HSE06 hybrid DFT predicts that the (10-10) surface of magnesium cadmium selenide MgCd2Se3 (space group #164) (10.3 Å slab) has an ionisation energy of 5.37 eV.

r2SCAN meta-GGA predicts that a neutral Co vacancy in Ti-Co compound Ti5Co3 (space group #193) (Ti-rich environment, 32 atoms per supercell) has a formation enthalpy of 1.06 eV.

DFT (PBEsol) predicts that a neutral Ti vacancy in TiGaF6 (space group R-3) (32-atom cell, from the pure elements) has a formation enthalpy of 5.20 eV.

r2SCAN0 gives zinc-blende SeZn a calculated maximum gap around the Fermi energy of 3.411 eV and a calculated E_LUMO − E_HOMO of 3.411 eV. When SeZn (F-43m) is measured, the band gap is 2.7 eV (p-type).

DFT (PBEsol) predicts that the titanium manganese antimonide TiMnSb (space group #62) has a K0 of 125 GPa.

DFT (PBEsol) gives MgBePbGeP4 (space group I-4) an elastic stiffness coefficient c33 of 99.13 GPa, an elastic stiffness coefficient c44 of 48.42 GPa, a maximum zone-centre phonon frequency ω_max of the modelled cell of 569.2 cm⁻¹, a ΔE_mix vs. I-4 MgBePb2P4 and I-4 MgBeGe2P4 of -13.78 meV per atom, a Poisson's ratio (Hill) of 0.277 and an aggregate compressional wave velocity VP of 5.242 km/s.

HSE06 hybrid DFT gives a neutral Se vacancy in S2Sc3Se (space group #71) (30 atoms/cell) an electronic density of states near the Fermi level (within about 0.4 eV) of 0.459 states/eV per atom.

DFT (PBEsol) predicts that a neutral Rh vacancy in La-Rh-In compound La3Rh2In3 (space group #2) (32-atom supercell, elemental reference states) has a formation enthalpy of 1.46 eV.

PET-OMAD-S (machine-learned potential) predicts that neutral antisite Ru on the Cu sublattice in Ru-Pt-Cu-Al compound Ru2PtCuAl2 (space group #65) (24-atom supercell, elemental reference states) has a formation enthalpy of 0.37 eV.

DFT (PBEsol) gives Pt substituting for Co in MnCo2Sn (space group Fm-3m) (1 in 16) a substitutional energy of -0.29 eV.

PET-OMat-S (machine-learned potential) predicts that Cr on the Nb site in A15 Nb3Pt (1 out of 24) has a substitutional energy of 0.89 eV.

mBJ gives Fe substituting for Sn (3-fold site) in Sn3O4 (space group P21/c) (1 in 12) a net spin magnetisation per cell of 4 Bohr magnetons and a maximum local spin moment of 3.579 Bohr magnetons.

r2SCAN meta-GGA predicts that AuBr5CuIRb2 (space group #42) has a hole effective mass (harmonic mean over directions) of 0.277 m_0.

DFT (PBEsol) predicts that GeMgO6Y2 (space group #148) (remark: without LO-TO splitting) has a highest Γ-point phonon frequency of 710 cm⁻¹.

HSE06 hybrid DFT predicts that a neutral Se vacancy (site 4 of 8) in niobium tungsten molybdenum selenide Nb2WMoSe8 (space group #156) (36 atoms/cell) has an electronic density of states near the Fermi level (within about 0.4 eV) of 0.344 states/eV per atom.

DFT (PBEsol) predicts that Pd substituting for Al in Nb2AlC MAX phase (space group P63/mmc) (1 in 8) has an electronic density of states near the Fermi level (within about 0.4 eV) of 0.435 states/eV per atom.

DFT (PBEsol) gives the (11-20) surface of magnesium silver chloride MgAgCl3 (space group #148) (9.7 Å slab) a surface energy per unit area of 0.22 J m-2.

G0W0+BSE gives O8SeTe3 (space group #6) an EB of the lowest-lying direct exciton of 0.564 eV, a lowest dipole-allowed exciton energy of 4.505 eV, a strong-absorption edge at α = 10 × 10⁴ cm⁻¹ of 4.334 eV, a power reflection coefficient at 589 nm of 15.01 % and an index of refraction n for 589 nm light of 2.264.

DFT (PBEsol) predicts that V2Mo2Si7Ge (space group Cm) has a K0 of 197 GPa.

HSE12s predicts that Bi on the Sn site (site 4 of 6) in ordered Sn0.5Ge0.25Si0.25 (space group #6) (1 out of 12) has an electronic density of states near the Fermi level (within about 0.4 eV) of 0.134 states/eV per atom.

r2SCAN+rVV10 gives Ge2IrNi6RuSi6 (space group #146) (remark: doubtful: it includes the strain energy of another functional's geometry) an E_f of -0.40 eV per atom.

HSE06 hybrid DFT gives In3Se4 (space group P-43m) a Poisson's ratio (Hill) of 0.473.

r2SCAN+rVV10 predicts that a neutral vanadium vacancy (site 2 of 3) in SeTe7V3W (space group #160) (36 atoms/cell) has a maximum local spin moment of 1.272 Bohr magnetons.

PET-MAD-S 1.6 (machine-learned potential) gives a neutral Ge vacancy (site 11 of 15) in CGe15 (space group #1) (C-rich environment, 32 atoms per supercell) (remark: doubtful: a label or description may not fit the structure that was computed) a formation enthalpy of 2.22 eV.

BEEF-vdW predicts that the (0001) surface of Sc-Pd-In compound ScPd2In2 (space group #164) (10.9 Å slab) has an electronic density of states near the Fermi level (within about 0.2 eV) of 0.400 states/eV per atom.

DFT (PBEsol) predicts that Ge2K2O7PbSr (space group #143) has an average high-frequency dielectric constant of 3.331, a static refractive index n(0) averaged over directions of 1.825 and a birefringence n∥ − n⊥ relative to the optic axis of -0.140.

r2SCAN meta-GGA predicts that Ga4MoO16Sb2W (space group #71) has an E_f of -1.97 eV per atom.

DFT (PBEsol) predicts that S on the Br site (4-fold site) in thallium tin bromide TlSnBr3 (space group #63) (1 out of 18) (remark: doubtful) has a substitutional energy of 1.35 eV.

r2SCAN meta-GGA gives Ge on the Mo site in gamma-CMo (space group #187) (1 out of 18) a substitutional energy of 5.25 eV.

DFT (PBEsol) gives the Mn-Zn-Ga compound Mn2ZnGa (space group #225) an E_f of -0.01 eV per atom.

PBEsol+SOC predicts that the Pd-Ni compound PdNi3 (space group #166) has an electronic density of states near the Fermi level (within about 0.2 eV) of 1.648 states/eV per atom, a maximum local spin moment of 0.681 Bohr magnetons and a largest single-atom μ_orb (magnitude) of 0.056 Bohr magnetons.

vdW-DF2 predicts that a neutral Ga vacancy (site 2 of 7) in AsGa7P3Sb3 (space group #1) (42-atom supercell, elemental reference states) (remark: doubtful: it includes the strain energy of another functional's geometry) has a formation enthalpy of 0.91 eV.